Computed values

* Mg4Ta3Mo6Ga2C6 (space group C2/m), (001) surface: the study of adsorption in HSE06 (starting from r²SCAN's structures) adsorption energy of C by HSE06 4.15 eV, adsorption energy of O by HSE06 -0.66 eV, adsorption energy of C less that of O by HSE06 4.81 eV
* (0001) RuIr<sub>3</sub>Te<sub>8</sub> surface (space group P-3m1, #164): the study of adsorption in HSE06 (starting from r²SCAN's structures) adsorption energy of C by HSE06 3.76 eV, adsorption energy of C less that of CH3 by HSE06 2.98 eV